First-principles data

r2SCAN+rVV10 run on α-cristobalite SiO2(101) with 4.9 single silanols per nm², reaction O-GaMe2* + iPrOH → O-GaMe(OiPr)* + CH4 (co-reactant's ligand exchange; following O-H* + GaMe3 → O-GaMe2* + CH4; the grafted Ga is bonded to one O and one OH of the surface), 1.63 nm² cell (remark: this method missed its lab check on barriers) finished: activation barrier (from the adsorbed state) = 1.16 eV, transition-state energy (relative to the separated reactants) = 0.12 eV, reverse barrier (from the adsorbed products) = 1.05 eV
GGA-PBEsol run on perovskite CaTiO3 with 1 Bi for Ca and 1 Na for Ca in 8 formula units, lowest arrangement found, stress-free, space group Pm, pseudocubic axes a ≤ b ≤ c, single domain at 0 K and fixed strain (remark: the same calculation in r2SCAN+rVV10 missed its lab check; the perovskite cell's tilts and polarity may come from its cation order; the cell is polar, so this may be a frozen ferroelectric's response; r2SCAN+rVV10 overestimates undoped CaTiO3's permittivity) finished: permittivity between fields of ±1 MV/cm (along a) = 197, polarization induced by 1 MV/cm (along a) = 17.32 μC/cm², energy density stored at 1 MV/cm (along a) = 6.67 J/cm³
r2SCAN molecular dynamics run on rearranged form of fluorinated wurtzite ZnO(10-10), with F, recoil ejection of O from the surface, one trajectory with 7.284 eV imparted along the outward normal to O lying 1.73 Å below the uppermost atom and held to the surface by 3 O-Zn bonds, 1.34 nm² surface cell at 0 K finished: magnetic moment within the O's atomic spheres (at 5.88 fs) = 0.00 μB, magnetic moment within the O's atomic spheres (at 12.64 fs) = 0.00 μB, magnetic moment within the O's atomic spheres (at 20.09 fs) = 0.47 μB, magnetic moment within the O's atomic spheres (at 32.65 fs) = 1.29 μB, magnetic moment within the O's atomic spheres (at 49 fs) = 1.43 μB, magnetic moment within the O's atomic spheres (at 70 fs) = 1.54 μB
ωB97M-V//ωB97X-D3(BJ) run on the gas-phase reaction Hf(MeCp)2(CH3)2 + SiF(OH)(OSiH3)2 → Hf(OSiF(OSiH3)2)(MeCp)(CH3)2 + MeCpH, second reactant: a molecular model of a silanol beside a fluoride; surface modeled: silica; MeCpH: 1-methylcyclopentadiene (remark: not checked against measurements) finished: reaction enthalpy at 298 K = -16.0 kJ/mol, Gibbs energy of reaction at 100 °C and 1 bar = -22.5 kJ/mol, Gibbs energy of reaction at 200 °C and 1 bar = -23.0 kJ/mol, Gibbs energy of reaction at 300 °C and 1 bar = -23.2 kJ/mol, Gibbs energy of reaction at 400 °C and 1 bar = -23.2 kJ/mol
harmonic transition-state theory on optB88-vdW//rev-vdW-DF2 run on the reaction cyclo[CCHCHCHCHCH]* → cyclo[CCCHCHCHCH]* + H* on Si-terminated Mo5Si3(110) (remark: the same calculation in rev-vdW-DF2 missed its lab check on barriers) finished: log10 of the forward rate constant in s⁻¹ (200 °C) = 4.5, log10 of the forward rate constant in s⁻¹ (300 °C) = 5.9, log10 of the forward rate constant in s⁻¹ (400 °C) = 6.9, log10 of the backward rate constant in s⁻¹ (300 °C, per site at unit coverages) = 1.2
r2SCAN+rVV10 run on unsupported 4-cation-layer slab model of the rutile (P42/mnm) GeO2 (110) surface, (2×1) surface cell of 36 Å², 2 HF adsorbed per side (remark: not checked against measurements; sensitive to the arrangement of H; the k-mesh can miss a band edge) finished: ionisation energy (mean of both faces) = 8.35 eV, electron affinity (mean of both faces) = 5.39 eV, computed band gap (counting any surface states) = 2.96 eV
HSE06 ΔSCF on r2SCAN+rVV10 geometries run on hydroxylated hexagonal La2O3(0001), with 10.0 OH per nm², surface O atom (bonded to H and 2 La; accepting an H bond from O, donating an H bond to O; 0.4 Å below the adsorbate-free surface's top heavy atom) beside the adsorbed product of the step OH* + H2O2 → OOH* + H2O, coverage 0.83 per nm² (remark: its lab check passed, but had no case like this; one of several forms of this termination; the surface is metastable, as it has a lower form; the substrate's O line converged slowly; the product may have lower forms; a little less sure, as it converged slowly) finished: core-level O 1s binding-energy shift (relative to the substrate's own line) = 2.37 eV
harmonic transition-state theory on r2SCAN+rVV10//rev-vdW-DF2 run on reaction Si2H6* → 2 SiH3* on Si-terminated tetragonal MoSi2(112) precovered with 1.8 C6H6 per nm², A = 1.65 nm² (remark: the same calculation in rev-vdW-DF2 missed its lab check on clean surfaces' barriers) finished: log10 of the forward rate constant in s⁻¹ (200 °C) = 0.3, log10 of the forward rate constant in s⁻¹ (300 °C) = 2.2, log10 of the forward rate constant in s⁻¹ (400 °C) = 3.6, log10 of the reaction probability per collision from the gas (300 °C, if the layer doesn't block it) = -8.9